| Formula | Space group | System | Theory | Remark | Result |
|---|---|---|---|---|---|
| copper metaborate | C2/c | - | PBEsol | not the ground state | highest spin moment of any atom 0.635 Bohr magnetons |
| Sr3SbBr3 | Pm-3m | - | PET-OMAD-S+D3(BJ) (machine-learned potential) | - | V/N 35.1 Å³/atom |
| Cu2In | Cmcm | - | r²SCAN+D3(BJ)-ATM | - | electronic DOS in a window of about ±0.2 eV centered on the Fermi energy 0.268 states/eV per atom |
| CaLaZn | Cm | - | r2SCAN | - | V/N 30.6 Å³/atom |
| La2PdSi | Amm2 | - | r2SCAN | - | V/N 26.3 Å³/atom |
| Nb3S2 | I4/mmm | - | r²SCAN+D3(BJ) | without LO-TO splitting | top zone-centre optical mode 335 cm-1 |
| ordered YZrIr2Al0.5Ga0.5 | C222 | - | r2SCAN | - | V/N 19.8 Å³/atom |
| Nb5Pd | Cmmm | - | r2SCAN | - | maximum first-shell bond length around niobium 3.319 angstrom |
| ordered GaP0.5As0.5 | P3m1 | under biaxial strain of +0.5% in the (0001) plane | PBEsol | - | V/N 21.5 Å³/atom |
| SnPb6S3Te4 | Cm | - | PET-MAD-S 1.6 (machine-learned potential) | - | bulk modulus 25 GPa |
| K2LaYO4 | P2/m | - | vdW-DF3-opt2 | - | calculated band-gap energy 3.53 eV |
| spinel magnesium gallate | - | - | MACE-MPA-0+D3(BJ) (machine-learned potential) | - | ΔHf -2.37 eV atom⁻¹ |